initially bare m-WO3(001) at an oxygen replacement density of 2.8 nm⁻², with 2 F taking the place of each O, 1.08 nm² cell
functional: r2SCAN+rVV10
remark: from a provisional projection
mean ICOHP of the intact back bonds to O before the modification (surface W bonded to 1 F of the added atoms): -6.81 eV
mean ICOHP of the intact back bonds to O after the modification (surface W bonded to 1 F of the added atoms): -7.00 eV